Formula; Theory; Remark; Result
single ruthenium adatom on two pseudomorphic layers of Pt on Ru(0001); r²SCAN+rVV10; "the adatom is metastable, as it's lower once it enters or rearranges the surface; the added element's arrangement is assumed"; "nearest Pt neighbor distance at the minimum-energy binding site 2.49 Å; adatom height at the lowest-energy site, relative to the outermost atom of the clean surface 1.95 Å; Bader charge at the most stable site 0.57 e; Hirshfeld spin moment (absolute value) of the adsorbed atom at its global-minimum adsorption site 2.95 μ_B"
single W atom adsorbed on Pt(111); r²SCAN+rVV10; the program warned about an electronic state; "shortest distance to an Pt atom at the transition state of the lowest-barrier hop 2.31 Å; saddle-point height over the outermost atom of the clean surface, lowest-energy hopping path 1.55 Å; Bader charge at the saddle point of the lowest-barrier hop 1.11 e; abs(ms) of the adatom from Hirshfeld partitioning, saddle point of the lowest-barrier hop 0.56 μ_B"